Crystal & Symmetry & Case & Method & Remark & Result \\
\hline
SnCd3Se4 & I4/mmm, no. 139 & - & PET-OMat-S (machine-learned potential) & - & bulk modulus 55 GPa \\
Ca3PClBr2 & P4/mmm & - & DFT (r2SCAN) & - & volume 28.1 Å³ per atom \\
Ag2CaSiS4 & Pmn2_1, no. 31 & - & TASK & - & theoretical smallest direct gap 3.674 eV \\
AuInSTe & R3m, no. 160 & - & DFT (r2SCAN) & - & volume 29.5 Å³ per atom \\
Li3NpO4 & Fmmm, no. 69 & - & HISS & - & largest spin moment on one atom 1.759 μB \\
bismuth oxyiodide & - & 2D sheet & HSE06@PBE & - & electron affinity 4.54 eV \\
Ag8SF6 & R-3, no. 148 & - & HSE12s & - & theoretical smallest direct gap 1.423 eV \\
Mg2CuO2Cl2 & I4/mmm, no. 139 & - & MACE-MPA-0 (machine-learned potential) & without LO-TO splitting & top optical phonon 760 cm⁻¹ \\